DFT results

Calculations on Ru (space group P6₃/mmc) (under negative hydrostatic pressure) with r²SCAN (remark: past the first instability in r2SCAN) yield a shortest Ru-Ru distance (among the unstrained crystal's neighbours, at the highest stress) of 2.97 Å and a longest Ru-Ru distance (among the unstrained crystal's neighbours, at the highest stress) of 3.13 Å.